Calculated properties

Task: estimate the r2SCAN on HSE06 geometries result for a N vacancy adjacent to a Sc-for-Ga substitution in gallium nitride (GaN) (charge +2, spin 1/2, about Cs symmetry, nucleus: Ga with 4 N at 1.93 to 2.04 Å, 5.13 Å from the atom with the most spin) (remark: rough, as it's sensitive to the k-mesh; the isotropic part lacks core polarization; in a test radical the isotropic part was over 25% off the all-electron value).
Answer: isotropic hf interaction constant a of ⁶⁹Ga 21.2 MHz and b(⁶⁹Ga) (axial hf term, A∥ = a + 2b) 1.68 MHz

Q: What does r2SCAN on HSE06 geometries give for Cl on O's site next to Li on Ga's site in β-Ga2O3 in C2/m (charge 0, spin 1/2, on the Ga site with 4 O at a mean 1.84 Å and the O site with 3 Ga at a mean 1.91 Å, about C1 symmetry, nucleus: Ga with 6 O at 1.92 to 2.08 Å, 2.0 Å from the atom with the most spin) (remark: the isotropic part lacks core polarization; in a test radical the isotropic part was over 25% off the all-electron value)?
A: The isotropic hf interaction constant a of ⁶⁹Ga is -57.6 MHz and the b(⁶⁹Ga) (axial hf term, A∥ = a + 2b) is -0.53 MHz.